DFT-PBE gives MgAgAs-type TiPtGe ((111) in-plane biaxial strain of -0.5%) a lowest zone-center optical phonon frequency (negative if imaginary) of 192.9 1/cm.

DFT-PBEsol gives CoNiSi4 (R-3m) (+2% biaxial strain in the (10-10) plane) an electronic DOS in a window of about ±0.4 eV centered on the Fermi energy of 0.220 states/eV per atom, an energy relative to the unstrained structure of 9.620 meV per atom and an average in-plane stress (σxx + σyy)/2 (tensile > 0) of 5.883 GPa.

DFT (LDA) gives monoclinic Na2MgGeO4 (C2/m, monoclinic) ((001) in-plane biaxial strain of +3%) a calculated direct band gap of 2.497 eV.

DFT (LDA) gives orthorhombic Pb3SnTi2O9 (Cmmm, orthorhombic) an electron effective mass of 1.10 m_e.

rev-vdW-DF2 predicts that monoclinic Ge8SSe7 (Pm, monoclinic) ((001) in-plane biaxial strain of -1.2%) has a cell volume per atom of 22.8 Å³/atom.

MACE-MPA-0 (machine-learned potential) predicts that tetragonal Sr2RuNbO6 (P4/mbm, tetragonal) has a compression modulus of 143 GPa.

DFT-PBE predicts that 1T-LiTiS2 (P-3m1) has an electronic DOS in a window of about ±0.2 eV centered on the Fermi energy of 0.493 states/eV per atom and a Fermi velocity averaged over the Fermi surface of 3.834 10⁵ m/s.

SevenNet-0 (machine-learned potential) predicts that monoclinic Ta2O5 (Cm, monoclinic) (-1.6% uniaxial deformation along [001]) has an energy relative to the unstrained structure of 2.564 meV per atom and a uniaxial stress (+ tensile, − compressive) of -3.846 GPa.